First-principles data

With r²SCAN, we obtain for FeCoGeO4 in Pnma a largest spin moment on one atom of 3.670 μB.
Calculations on Co1 Cu1 in Pm-3m, No. 221 with PBEsol yield a largest spin moment on one atom of 1.407 μB.